{"compound": "low-density a-InGaZnO4 model with ρ = 5.53 g·cm⁻³", "system": "In atom (bonded to 5 O; 2.54 Å from the defect) at interstitial H (charge -1; as a hydroxyl; nearest metals Zn at 2.3 Å, In at 2.5 Å, In at 2.6 Å, In at 3.0 Å and Ga at 3.5 Å)", "method": "LAK on r2SCAN geometries", "remark": "such values missed their lab check, which had only other elements; a learned potential made the glass; metals trap two of the electrons, and in HSE06 such forms are almost never as stable as charge +1; includes a lasting rearrangement of the glass", "¹¹⁵In C_Q [MHz]": 209}